Computed values

formula	symmetry	theory	remark	magnetic moment [μB/atom]
Li2GdAlO4	I-42m	HSE06	the magnetic order is undecided	0.0
tetragonal KGaSb₂	P4₂/mnm	r2SCAN+rVV10	-	0.0
monoclinic BiVO₄	P2₁/m	r2SCAN+D4	-	0.0
triclinic LiYMo₆Se₈	P1	r2SCAN	-	0.0
V4O9	C2/m	r2SCAN+U	the magnetic order is undecided	0.2
Li4Ba2SrBi4	Immm	r2SCAN+rVV10	-	0.0
monoclinic IrSiS	P2₁/c	r2SCANh	-	0.0
HgIn2S4	Fd-3m	r2SCAN+rVV10	-	0.0
hexagonal BaAl2O4	P63	r2SCAN	-	0.0
orthorhombic Y₃O₃(BO₃)	Cmc2₁	r2SCAN	-	0.0
hexagonal BeCO₃	P6₃/m	r2SCAN+rVV10	-	0.0
cubic Ag₂HgCl₄	Fd-3m	r2SCAN+rVV10	-	0.0